rhombohedral SnScO2 in R-3m, #166, Va_Sc⁰ center, supercell size: 28 atoms by r2SCAN+SOC => density of states within about 0.4 eV of the Fermi level 0.154 states/eV per atom
Ni3O4 in Cmmm by r²SCAN (remark: not the ground state; doubtful) => density of states within about 0.4 eV of the Fermi level 0.823 states/eV per atom
Heusler SnRu2Zr, Al_Sn center, 1 out of 8 by r2SCAN+SOC => density of states within about 0.4 eV of the Fermi level 0.267 states/eV per atom
La2MnAuN in P4/mmm, neutral N vacancy, 30-atom cell by PBEsol => density of states within about 0.4 eV of the Fermi level 0.867 states/eV per atom, spin polarisation near the Fermi level -21.83 %, net spin moment of the cell 8.621 μB, largest spin moment on one atom 2.728 μB
C15 V2Ta, Zr_V center, 1 out of 16 by PBEsol => density of states within about 0.4 eV of the Fermi level 1.160 states/eV per atom
tetragonal Hg2PdZr in P4/mmm, #123 by LDA => density of states within about 0.4 eV of the Fermi level 0.868 states/eV per atom
hexagonal Al2Ni3Sr in P6/mmm, #191 by OFR2 => density of states within about 0.4 eV of the Fermi level 0.451 states/eV per atom
trigonal PtBa6Sb2 in P31m, #157, P_Sb center, 1 out of 6 by HSE06 => density of states within about 0.4 eV of the Fermi level 0.712 states/eV per atom
rhombohedral Hf8CN4 in R-3m, #166, S_N center (site 2 of 2), 1 out of 8 by r2SCAN+D3(BJ)-ATM => density of states within about 0.4 eV of the Fermi level 0.427 states/eV per atom
orthorhombic Ni3Ru4Mo in Pmm2, #25, Co_Ru center (next to 4 Mo, 4 Ni and 4 Ru), 1 out of 16 by PBEsol => density of states within about 0.4 eV of the Fermi level 1.210 states/eV per atom
tetragonal Ru4NbY3 in P4/mmm, #123, Ni_Ru center (8-fold site), 1 out of 16 by r2SCAN+rVV10 => density of states within about 0.4 eV of the Fermi level 0.446 states/eV per atom
orthorhombic Al6Cu3Ni2Co in Cmmm, #65 by LDA => density of states within about 0.4 eV of the Fermi level 0.337 states/eV per atom, largest spin moment on one atom 0.000 μB
orthorhombic Ga2Y8InMg5 in Cmmm, #65, two dopants in close proximity by LDA => density of states within about 0.4 eV of the Fermi level 0.840 states/eV per atom
tetragonal Au2Nb3 in I4/mmm, #139, Cr_Au center, 1 out of 10 by HSE06 => density of states within about 0.4 eV of the Fermi level 0.503 states/eV per atom, spin polarisation near the Fermi level 2.38 %, net spin moment of the cell 4.403 μB, largest spin moment on one atom 4.009 μB
Pt4Pd5Ge4 in I4/m by r2SCAN+SOC => density of states within about 0.4 eV of the Fermi level 0.325 states/eV per atom
monoclinic WMoB4 in Cm, #8 by TM => density of states within about 0.4 eV of the Fermi level 0.290 states/eV per atom